Simulation summary

Crystal, Space group, Theory, Calculated minimum direct band gap [eV]
BSe, "R-3m, #166", rev-vdW-DF2, 2.964